Calculated properties

| formula | functional | theoretical TB-mBJ bandgap [eV] |
|---|---|---|
| antifluorite Li$_{2}$Te | mBJ | 3.35 |